Calculated properties

Calculations on a Si atom (bonded to 3 Si at 2.37 to 2.45 Å; 3.2 Å from the defect's centre; 0.8 Å into the Si from the interface) at an O vacancy with added F (charge -1; 2.1 Å into the amorphous Si4O5N2 from the interface) in a stack of Si$_{4}$O$_{5}$N$_{2}$/Si(001) with PBEsol ΔSCF on HSE06 geometries (remark: atoms' shifts narrowly missed their lab check; one small model of the interface; the frozen core made Si's shifts 12% too large in test molecules) yield a Si 2p core-level shift relative to the same atom in the defect-free structure of -2.05 eV, a contribution of initial-state effects to the silicon 2p XPS shift compared with the same atom without the defect of -1.70 eV and a final-state relaxation contribution to the Si 2p BE shift vs. the same atom with no defect of -0.35 eV.
With r²SCAN+rVV10, we obtain for the etch step (*Ge)GeCl3 → *GeCl + GeCl2(g) (GeCl2 leaving; once the site has reacted with 2 HCl) on (111) surface of germanium with every outermost atom terminated by a single hydrogen atom (1.25 nm² cell) (remark: may include the relief of strain in an etched pit) a shift in the out-of-plane dipole per cell relative to the pre-step surface (positive toward vacuum, after reaction and loss of any volatile product) of 0.32 e Å.
Calculations on the La$_{\mathrm{Hf}}$–Ti$_{\mathrm{Hf}}$ center in ZrHfO$_{4}$ (No. 7) (polar orthorhombic phase, Hf and Zr in alternate (001) planes, charge 0, spin 1/2, about C1 symmetry, nucleus: Hf with 7 O at 2.09 to 2.19 Å, 2.13 Å from the atom with the most spin) with HSE06 (remark: hardly checked against measurements for such a metal; a lower, rearranged state exists; the isotropic part lacks core polarization) yield a hafnium-177 hyperfine interaction tensor eigenvalue closest to zero of -16.7 MHz, a ¹⁷⁷Hf HFC principal value A$_{ii}$ (second largest in magnitude) of -16.9 MHz and a hafnium-177 hyperfine interaction tensor eigenvalue farthest from zero of -18.4 MHz.
Calculations on a C atom (bonded to 3 H and C) of intact adsorbed HNEtMe on Ru(0001) with a quarter monolayer of atomic oxygen adsorbed at hcp hollows in a (2×2) arrangement (coverage 0.99 per nm²) with r²SCAN ΔSCF on r²SCAN+rVV10 geometries (remark: not checked against measurements) yield an initial-state part of the C 1s shift (relative to C bonded to 3 H and C in gaseous HNEtMe, after adding the adsorbate-free surface's work function) of 1.45 eV.
With LDA, we obtain for polar orthorhombic (Pca21) HfO2 with La on 6.25% of the cation sites and Nb on 6.25% of the cation sites ((001) film at 0% biaxial strain, one quasi-random Hf28La2Nb2O64 cell, uniform polarization reversal with the polar and spacer layers swapping roles) (remark: not checked against measurements) a ferroelectric switching barrier of 49.3 meV per formula unit, an energy of the switched state relative to the initial state, with the dopant sites unchanged of -2.9 meV per formula unit and a half the switched polarization along c of 54.7 μC/cm2.
Calculations on a Re$_{\mathrm{B}}$ center in Al$_{7}$BN$_{8}$ (No. 8) (an ordered alloy) with HSE06 yield a luminescence band width at 300 K for capture of a hole by the defect with charge 0 of 0.59 eV.
With RPBE//rev-vdW-DF2, we obtain for the reaction Ti(CH3)2Cp2(g) + Si2H6(g) → TiSi2(s) + 2 CpH(g) + 1/2 C2H4(g) + 2 H2(g) + CH4(g) (remark: this method missed its lab check, putting depositions too far uphill) an electronic reaction energy ΔE$_{r}$ of -0.80 eV, a reaction free energy ΔG(T = 200 °C, p$_{i}$ = 1 bar for each gas) of -2.93 eV, a reaction free energy ΔG(T = 300 °C, p$_{i}$ = 1 bar for each gas) of -3.36 eV and a reaction free energy ΔG(T = 400 °C, p$_{i}$ = 1 bar for each gas) of -3.79 eV.
Calculations on a substrate-free ZrO$_{2}$ film 8 cation layers thick, cut parallel to the (210) plane of the antipolar Pbca crystal (indexed on a 10.1 × 5.3 × 5.1 Å cell, with 3 H2O taken up on each face per 74 Å² cell) with r²SCAN+rVV10 (remark: not checked against measurements) yield a surface stress along the 5.08 Å cell edge (tensile positive) of -1.12 N/m, a surface stress perpendicular to the 5.08 Å cell edge (tensile positive) of 0.50 N/m and an absolute off-diagonal component of the surface stress tensor, with one axis along the 5.08 Å cell edge of 0.00 N/m.
Calculations on an In atom (bonded to 6 O; 3.30 Å from the defect) at an O vacancy holding two H (charge +2; as one H on metal and a hydroxyl; the missing O was bonded to 3 In; nearest metals In at 1.9 Å, In at 2.3 Å, In at 2.7 Å, Zn at 3.3 Å and Zn at 3.4 Å) in amorphous In-Zn oxide (In:Zn = 1:1) with HSE06 on r²SCAN geometries (remark: such values missed their lab check, which had only other elements; a learned potential made the glass; includes a lasting rearrangement of the glass) yield an indium-115 quadrupolar coupling C_Q of 116 MHz.
Calculations on a C atom (in C2H5; bonded to 2 H and C, and to Si of the surface) of reacted GaEt3 (split into C4H10Ga (on Ge) and C2H5 (on Si)) on uncovered (100) face of Si$_{0.5}$Ge$_{0.5}$, reconstructed into asymmetric dimers with primitive (2×2) periodicity (coverage 0.82 per nm²) with HSE06 ΔSCF on r²SCAN+rVV10 geometries (remark: not checked against measurements; one random arrangement of the alloy; other products may be lower) yield a core-level C 1s binding-energy shift relative to C bonded to 2 H, C and Ga in gaseous GaEt3 of -0.67 eV.
With HSE06 on r²SCAN geometries, we obtain for an O atom (bonded to 3 In and 1 Zn; 2.61 Å from the defect) at an O vacancy holding two H (charge 0; as two H on metals; the missing O was bonded to 4 In; nearest metals In at 2.2 Å, In at 2.3 Å, In at 2.4 Å, In at 2.8 Å and Zn at 3.0 Å) in amorphous In-Ga-Zn oxide (In:Ga:Zn = 2:1:3) (remark: such values missed their lab check; a learned potential made the glass; the sign means little, as η is near 1) a C_Q (e²qQ/h) of ¹⁷O of -2.23 MHz.
Calculations on the SiHCl$_{3}$···GeH$_{2}$ reactant complex on the gas-phase insertion pathway to GeH$_{3}$SiCl$_{3}$ (singlet) with ωB97X-D3(BJ) yield a Si–H distance (bond broken in the reaction) of 1.46 angstrom, a Si-H Mayer bond order (bond broken by the reaction) of 0.94, a Si-Ge internuclear distance for the bond formed in going from reactants to products of 3.58 angstrom, a Si–Ge Mayer BO (bond made in the reaction) of 0.06, a Ge-H internuclear distance for the bond formed in going from reactants to products of 3.42 angstrom and a Ge–H Mayer BO (bond made in the reaction) of 0.00.
Calculations on gaseous GaMe(iBu) (name: isobutyl(methyl)gallium) with G0W0@ωB97X-D3(BJ)//ωB97X-D3(BJ) (remark: not checked against measurements) yield a negative of the energy of occupied level 13 relative to vacuum, counted from the highest, degenerate levels grouped of 21.8 eV, a negative of the energy of occupied level 14 relative to vacuum, counted from the highest, degenerate levels grouped of 22.2 eV, a negative of the energy of occupied level 15 relative to vacuum, counted from the highest, degenerate levels grouped of 25.3 eV and a negative of the energy of occupied level 16 relative to vacuum, counted from the highest, degenerate levels grouped of 25.5 eV.
Calculations on the S$_{\mathrm{O}}$–W$_{\mathrm{Hf}}$ center in monoclinic HfO$_{2}$ (No. 14) (charge 0, spin 1, on the O site with 3 Hf at a mean 2.08 Å, about C1 symmetry, nucleus: Hf with 7 O at 2.04 to 2.26 Å, 3.35 Å from the atom with the most spin) with PBEsol on HSE06 geometries yield a N↑ − N↓ in the atom's Voronoi cell of 0.010 electrons.
With r2SCAN, we obtain for a Ga atom (bonded to 4 O; to 5 O without the defect; 3.04 Å from the defect) at interstitial H (charge +1; as a hydroxyl; nearest metals In at 2.3 Å, In at 2.6 Å, In at 2.7 Å, In at 2.7 Å and Ga at 3.0 Å) in amorphous In-Ga oxide (In:Ga = 2:1) (remark: not checked against measurements; a learned potential made the glass; without the cell's charged background, about 0.2 eV higher per unit of positive charge; with the core hole its sign may differ) a ΔE$_{B}$(Ga 1s, initial state) with respect to the pristine-film Ga average of 0.19 eV and a Ga 1s binding energy shift in the initial-state approximation, relative to the same atom without the defect of 0.01 eV.
With RPBE on r²SCAN geometries, we obtain for one impact of a neutral 25 eV Ar atom on F-covered α-cristobalite SiO$_{2}$(101) (4.9 F atoms/nm²) (incident along the normal, aimed at a point 0.1 Å from the highest Si atom, on a line that passes 0.72 Å from F 1.3 Å above the top and 0.10 Å from Si 0.1 Å below the top, slab at 0 K, at the moment of the greatest force on the projectile) (remark: not checked against measurements; one trajectory, not a mean) an E$_{pot}$ relative to the resting slab plus the isolated projectile of 8.24 eV.
With HSE06, we obtain for a near-interfacial O vacancy in the am-Al$_{2}$O$_{3}$/ZnO(11$\bar{2}$0) heterostructure (5.3 Å into the amorphous Al2O3 from interface 1, at a site bonded to 3 Al, Fermi level at the VBM of ZnO, against O2 molecules) (remark: one site in one model; not converged with the cell's size; not checked against measurements) an E^f (q = +1) of 3.48 eV.
Calculations on the Al recoil in AlF$_{3}$ (α-AlF3 structure, bonded to 6 F, 176-atom cell at 0 K, kicked along [1 -0.81 -0.19 0.09], 38° from pointing at a bonded neighbour, on a line that passes 1.0 Å from the F atom 3.4 Å ahead, one trajectory after a recoil of 42.8 eV) with r²SCAN molecular dynamics yield an excess potential energy over the defect-free crystal at t = 404.63 fs of 13.17 eV.
Calculations on GeTe (No. 160) (polar rhombohedral structure, in uniaxial strain normal to (10-10), lateral lattice held) with RPBE yield a true tensile stress at 1.2% strain of 0.76 GPa, a true tensile stress at 2.1% strain of 1.28 GPa, a true tensile stress at 2.6% strain of 1.47 GPa, a true tensile stress at 3% strain of 1.63 GPa and a true tensile stress at 3.4% strain of 1.65 GPa.
Calculations on Zr on the Al sublattice at the Σ5 (310)[001] symmetric tilt GB of θ-phase CuAl$_{2}$ (one solute atom per 0.91 nm²) with r2SCAN (remark: not checked against measurements) yield a change in ideal work of separation per segregant atom, Rice-Wang thermodynamic model, segregant at its most favourable site on either fracture surface (negative if embrittling) of 0.14 eV, a W$_{sep}$(segregated) − W$_{sep}$(clean), solute at the lowest-energy site on either fracture surface of 0.02 J/m2 and an E(solute at its most stable site on either fracture surface) − E(solute substituted in bulk CuAl$_{2}$) of -0.49 eV.
Calculations on the recoil ejection of Si from the surface of bare CoSi2(111), ending in a Si-Co-Si trilayer (kick along the outward normal to the Si atom, which has 3 Si-Si and 3 Si-Co bonds to the surface and is outermost, 1.10 nm² cell at 0 K, one trajectory after a recoil of 6.962 eV) with r²SCAN molecular dynamics yield an instantaneous E$_{k}$ of Si in the surface-normal direction at 7.9 fs of 6.35 eV, an instantaneous E$_{k}$ of Si in the surface-normal direction at 16.46 fs of 5.01 eV, an instantaneous E$_{k}$ of Si in the surface-normal direction at 24.56 fs of 3.77 eV, an instantaneous E$_{k}$ of Si in the surface-normal direction at 36.2 fs of 2.37 eV, an instantaneous E$_{k}$ of Si in the surface-normal direction at 50.89 fs of 1.49 eV and an instantaneous E$_{k}$ of Si in the surface-normal direction at 66.29 fs of 0.95 eV.
With DD-PBE0 on r²SCAN geometries, we obtain for an extra Rh atom in amorphous La2Si2O7 (charge +1, Fermi level at mid-gap, mean over cells' lowest sites) (remark: not checked against measurements; a learned potential made the glass; the glass settled further in some cells) an E$_{sol}$ (ref. free Rh atom) of -2.87 eV.
Calculations on the O atom (of those within 4 Å) whose 1s level changes most at an O vacancy holding one H (charge +1) in amorphous In-Zn-O with In:Zn = 1:3 with HSE06 ΔSCF on r²SCAN geometries (remark: not checked against measurements; a learned potential made the glass; without the cell's charged background, about 0.2 eV higher per unit of positive charge; some sites aren't minima in HSE06; some sites include a lasting rearrangement of the glass) yield a mean shift in O 1s core-electron binding energy (ΔCEBE) across 21 sites, measured from the oxygen average in the defect-free film of 0.22 eV, an O 1s chemical shift with respect to the average O 1s binding energy in the defect-free film, lowest of 21 sites of -0.50 eV, a XPS binding-energy shift of O 1s from the oxygen average in the defect-free film (highest value among 21 sites) of 0.60 eV, an O 1s core-level binding energy shift relative to the O average in the defect-free film, averaged over the 4 sites bonded to 2 In and 2 Zn of 0.21 eV, an O 1s core-level binding energy shift relative to the O average in the defect-free film, averaged over the 10 sites bonded to 1 In and 3 Zn of 0.24 eV and an O 1s XPS binding-energy shift from the element's average in the defect-free film (mean over the 4 sites 4-fold coordinated by Zn) of 0.30 eV.
With r²SCAN + T-matrix and Boltzmann transport, we obtain for a W$_{\mathrm{Si}}$ center in 3C-SiC (neutral, 2 unpaired electrons) (remark: this method missed its lab check; leaves out scattering by the defect's spin or reorientation; rough, as it's largely extrapolated to long waves) a 300 K lattice thermal conductivity at a defect density of 1E21 cm-3 of 49.0 W/m-K.
With RPBE on r²SCAN geometries, we obtain for the recoil ejection of Cl from the surface of aluminum (111) (clean starting surface, added chlorine coverage 10.9 nm⁻²) (kick along the outward normal to the Cl atom, which has 1 Cl-Al bond to the surface and is outermost, 0.83 nm² cell at 0 K) (remark: the same calculation in r2SCAN missed its lab check on differences between elements' cohesive energies) an energy to remove a neutral Cl atom to infinity without relaxation of 4.68 eV.
Calculations on free-standing hexagonal BN monolayer with one B atom replaced by Fe with HSE06 (remark: such sites, shapes and spins missed their lab check) yield a distance from Fe to the nearest N atom, charge state q = +1 of 1.73 angstrom, a Bader net charge on iron in charge state +1 of 1.40 e, a spin magnetic moment per supercell, charge state 0 of 5 μB, a distance from Fe to the nearest N atom, charge state q = 0 of 1.83 angstrom, a Bader net charge on iron in charge state 0 of 1.53 e and a spin magnetic moment per supercell, charge state -1 of 4 μB.
With r2SCAN, we obtain for a Si vacancy near the interface of SiO2 on the polar faces of 4H-SiC (model 3) (3.2 Å into the 4H-SiC from interface 1, the Si face, (0001), of 4H-SiC against SiO2, at a site bonded to 4 C) (remark: one site in one model; the same calculation in HSE06 missed its lab check) a thermodynamic transition level ε(-1/-2) relative to the 4H-SiC valence band maximum of 1.58 eV and a thermodynamic transition level ε(-2/-3) relative to the 4H-SiC valence band maximum of 2.43 eV.
With r2SCAN, we obtain for Si substituting for Hf near the a-HfO$_{2}$/a-In$_{3}$GaZn$_{2}$O$_{8}$ interface (2.5 Å into the amorphous HfO2 from interface 1, at a site bonded to 8 O) (remark: one site in one model; one charge is only metastable; the glass itself may hold the carrier; involves a charge at which the stack's own anions bond to each other; not converged with the cell's size; the same calculation in HSE06 missed its lab check) a +4/+3 CTL referenced to the VBM of amorphous In$_{3}$GaZn$_{2}$O$_{8}$ of -0.69 eV, a +4/+2 CTL referenced to the VBM of amorphous In$_{3}$GaZn$_{2}$O$_{8}$ of -0.57 eV and a +3/+2 CTL referenced to the VBM of amorphous In$_{3}$GaZn$_{2}$O$_{8}$ of -0.45 eV.
With PBE0-D3(BJ)/SMD//B3LYP-D4, we obtain for Si-Ge bond oxidation in an aqueous medium with H$_{2}$O$_{2}$ as the oxidizing agent (SiGe represented by a Si(GeH$_{3}$)(OH)$_{2}$-GeH$_{3}$ cluster) (4 further explicit waters, etchant at 1 mol/L, multistep oxidation) (remark: this method missed its lab check; ωB97M-V's barriers for Ge and SiGe are far above those from measured etch rates) a free energy of activation ΔG$_{act}$ (25 °C, max. rise from reactants or any prior minimum) of 64.8 kJ mol⁻¹ and a log10(k$_{Eyring}$/s⁻¹) per bond at 25 °C with 1 mol/L etchant of 1.4.
With r²SCAN+rVV10, we obtain for a surface Ta atom (bonded to H and 10 Ta, and to N of the adsorbate; level with the adsorbate-free surface's top heavy atom) beside the adsorbed product of the step NH3 → NH2* + H* (NH3 dissociates at a bond to H) on bare Ta(110) slab (coverage 0.81 per nm²) (remark: the product may have lower forms) a Ta-H bond distance of 2.06 angstrom, a shortest Ta–Ta bond length of 2.81 angstrom, a length of the longest tantalum–tantalum bond of 3.28 angstrom and a Ta–N(ads) bond length of 2.31 angstrom.
With r²SCAN-D4//ωB97X-D3(BJ), we obtain for the gas-phase ligand exchange Al(N(CH3)2)3 + Si2H6 → AlH(N(CH3)2)2 + CH3N(CH3)SiH2SiH3 (remark: not checked against measurements; the saddle lies below the separated products) an enthalpy barrier at 298 K with respect to the free reactants on the singlet potential energy surface of 11.6 kJ mol⁻¹.
With rev-vdW-DF2, we obtain for the reaction MoO2(acac)2* + O* → MoO2(CH3C(O)CC(CH3)O)(acac)* + OH* on Mo(110) precovered with 4.6 O per nm² (1.75 nm² cell, acac: acetylacetonate) (remark: this method missed its lab check on clean surfaces' barriers; the clean surface's cell may differ in width) a change in transition-state energy from the clean surface, with both energies relative to the gas of 0.81 eV.